Computed values

| Compound | Symmetry | System | Method | Calculated bandgap energy [eV] |
|---|---|---|---|---|
| Ca2NiRh | Immm | - | r²SCAN | 0.0 |
| Zn3PI3 | Pm | -1.2% uniaxial strain along [100] | TASK | 3.4 |